rev-vdW-DF2 on r²SCAN+rVV10 geometries run on hydrogenated amorphous silicon carbide (SiC:H) with 42% H (modelled as Si40C44H60), one CH4 molecule, at one cell's lowest site, centred 1.65 Å from the nearest atom of the undisturbed glass, closest contact H to H 1.92 Å (remark: not checked against measurements; the glass is a bond-switching model) finished: solution energy (from the free gas, negative if bound) = 0.52 eV
r²SCAN+rVV10 on rescaled r²SCAN geometries run on Al [Fm-3m], O trapped at a vacancy, O next to 3 Al, including the vacancy's formation, O taken from O2 gas (remark: not checked against measurements) finished: solution energy (without zero-point energy) = -2.94 eV, solution energy (with zero-point energy from r2SCAN) = -2.90 eV
RPBE on r²SCAN geometries run on V2AlC [#194], ruthenium at the aluminum position (remark: not checked against measurements) finished: solution energy (against bulk Ru and bulk Al) = 0.56 eV
r²SCAN+rVV10 on r²SCAN geometries run on extra Ba atom in organosilicate glass (SiCOH), CH2 bridge fraction 25%, q = +1, midgap Fermi level, mean over the most stable site in each supercell (remark: not checked against measurements; the glass is a bond-switching model) finished: solution energy (against bulk Ba) = -0.89 eV, solution energy (against a free Ba atom) = -3.08 eV
RPBE on r²SCAN geometries run on an extra Rh atom in amorphous Ta40W35Si25, relaxed from the largest voids, mean over sites (remark: not checked against measurements; a learned potential made the glass; the glass settled further at some sites) finished: solution energy (against bulk Rh) = -0.43 eV
optB86b-vdW on r²SCAN geometries run on RuAl [#221], nickel at the ruthenium position (remark: not checked against measurements) finished: solution energy (against bulk Ni and bulk Ru) = -0.32 eV
PBEsol on r²SCAN geometries run on Ti2N [#136], cobalt interstitial (remark: not checked against measurements) finished: solution energy (against bulk Co) = 2.68 eV
rev-vdW-DF2 on r²SCAN+rVV10 geometries run on a-SiO2 (1 OH per 6 Si, Si36O75H6 supercell), one CO molecule, at the minimum-energy site of one simulation cell, centre 2.81 Å from the closest atom of the guest-free glass, closest contact C···H = 2.15 Å (remark: not checked against measurements; the glass is a bond-switching model) finished: solution energy (from the free gas, negative if bound) = -0.26 eV